Task: estimate the r2SCAN+rVV10 result for ScGeTe4 (No. 36).
Answer: density of states at the Fermi level 0.29 per eV per atom

Task: estimate the r2SCAN result for Rh5MoTi6 (No. 65).
Answer: density of states at the Fermi level 0.90 per eV per atom

Q: What does r2SCAN give for InY3Ge (No. 42)?
A: The density of states at the Fermi level is 0.60 per eV per atom.

Q: What does r2SCAN give for Ga3Ir2Ca3 (No. 62)?
A: The density of states at the Fermi level is 0.45 per eV per atom.

Q: What does r2SCAN give for GaPtCe (No. 62)?
A: The density of states at the Fermi level is 0.98 per eV per atom.

Task: estimate the r2SCAN result for Zn3AgCa4 (No. 25).
Answer: density of states at the Fermi level 0.69 per eV per atom

Q: What does r2SCAN give for Pt7InSn2Bi2 (I4/mmm)?
A: The density of states at the Fermi level is 0.49 per eV per atom.

Task: estimate the r2SCAN result for Ga4Ti8C3N (No. 164).
Answer: density of states at the Fermi level 0.35 per eV per atom

Q: What does r2SCAN give for InZr3N (No. 47)?
A: The density of states at the Fermi level is 0.64 per eV per atom.

Q: What does r2SCAN give for Cu3Pd4O12 (Im-3)?
A: The density of states at the Fermi level is 0.38 per eV per atom.

Q: What does r2SCAN give for Ba4RhO6 (I4/mmm)?
A: The density of states at the Fermi level is 0.24 per eV per atom.

Task: estimate the r2SCAN result for CrGe (No. 198).
Answer: density of states at the Fermi level 0.36 per eV per atom

Q: What does r2SCAN give for Al4AuAg3Y2 (No. 115)?
A: The density of states at the Fermi level is 0.46 per eV per atom.

Task: estimate the r2SCAN result for Mn4Pd4Pt5 (I4/m).
Answer: density of states at the Fermi level 0.55 per eV per atom

Q: What does r2SCAN+rVV10 give for Ta2TeSe2 (No. 12)?
A: The density of states at the Fermi level is 0.39 per eV per atom.

Task: estimate the r2SCAN result for SnCo5Mg2B2 (No. 127).
Answer: density of states at the Fermi level 0.28 per eV per atom